At the HSE06 level, the (Ga(Si)–H(i)) defect complex in α-quartz silicon dioxide (P3_221, #154) (charge +1, spin 1/2, about C1 symmetry, nucleus: O with 2 Si at 1.58 to 1.64 Å, 2.56 Å from the atom with the most spin) (remark: HSE06, which gave the structure, may spread the hole too far) shows a net p spin on the atom (in its PAW sphere) of 0.054 electrons.

At the HSE06 level, the As(O) defect in baddeleyite-type hafnium dioxide (charge +2, spin 1/2, on the O site with 3 Hf at a mean 2.08 Å, about C1 symmetry, nucleus: O with 4 Hf at 2.05 to 2.29 Å, 2.54 Å from the atom with the most spin) (remark: this charge is never the stable one) shows a net p spin on the atom (in its PAW sphere) of 0.019 electrons.

At the HSE06 level, the (Ge(Si)–H(i)) defect complex in β-trisilicon tetranitride (P6_3/m, #176) (charge 0, spin 1/2, about Cs symmetry, nucleus: N with 3 Si at 1.74 Å, 3.61 Å from the atom with the most spin) (remark: this charge is never the stable one) shows a net p spin on the atom (in its PAW sphere) of 0.010 electrons.

According to HSE06, the (O(i)–O(i)) defect complex in alpha-aluminium oxide (R-3c, #167) (charge +1, spin 1/2, about C1 symmetry, nucleus: O with 4 Al at 1.84 to 2.05 Å, 2.25 Å from the atom with the most spin) has a net p spin on the atom (in its PAW sphere) of 0.081 electrons.

According to HSE06, interstitial Ti in wurtzite GaN (P63mc) (charge +2, spin 1, about C3v symmetry, nucleus: N with 4 Ga at 1.91 to 1.95 Å, 4.14 Å from the atom with the most spin, mean of 3 alike) has a net p spin on the atom (in its PAW sphere) of 0.003 electrons.

According to HSE06, the (Ga(Zn)–Zn(Ga)) defect complex in indium gallium zinc oxide (InGaZnO4) (P2/m, #10) (Ga and Zn ordered in rows, charge +1, spin 1/2, about C1 symmetry, nucleus: O with 3 Zn at 1.96 to 2.01 Å and 1 Ga at 2.01 Å, 2.59 Å from the atom with the most spin) has a net p spin on the atom (in its PAW sphere) of 0.102 electrons.

At the HSE06 level, N on O's site next to a vacancy of Zn in wurtzite ZnO (P63mc) (charge 0, spin 1/2, about C1 symmetry, nucleus: O with 4 Zn at 1.96 to 2.02 Å, 3.0 Å from the atom with the most spin) (remark: this charge is never the stable one) shows a net p spin on the atom (in its PAW sphere) of 0.014 electrons.

At the HSE06 level, the C(O) defect in β-gallia (charge +1, spin 1/2, on the O site with 3 Ga at a mean 1.87 Å, about Cs symmetry, nucleus: O with 4 Ga at 1.91 to 2.07 Å, 2.73 Å from the atom with the most spin, mean of 2 alike) (remark: this charge is never the stable one) shows a net p spin on the atom (in its PAW sphere) of 0.023 electrons.